Simulation summary

crystal, method, remark, work function of the parted electrode [eV], unrelaxed work of separation [J/m²]
CoZr on top of HfO2, DFT (r2SCAN), a learned potential made the glass, 3.37, 3.40
VSi on top of Al2O3, DFT (r2SCAN), a learned potential made the glass, 4.40, 1.20
MoPt on top of HfO2, DFT (r2SCAN), a learned potential made the glass, 4.32, 2.44
PtRu on amorphous Al2O3, DFT (r2SCAN), a learned potential made the glass, 5.00, 1.44
BiCd on top of Al2O3, DFT (r2SCAN), a learned potential made the glass, 4.07, 0.388
PtSi on top of HfO2, DFT (r2SCAN), a learned potential made the glass, 4.85, 2.17
MnTi on top of Al2O3, DFT (r2SCAN), a learned potential made the glass, 3.41, 3.14
HfSi3 on top of Al2O3, DFT (r2SCAN), a learned potential made the glass, 4.31, 1.36
Be on top of HfO2, DFT (r2SCAN), a learned potential made the glass, 4.13, 3.29
HfRu on amorphous Al2O3, DFT (r2SCAN), a learned potential made the glass, 3.51, 2.84
Pt3Hf on top of ZrO2, DFT (r2SCAN), a learned potential made the glass, 4.46, 2.14
Al3Nb on top of Al2O3, DFT (r2SCAN), a learned potential made the glass, 4.23, 1.63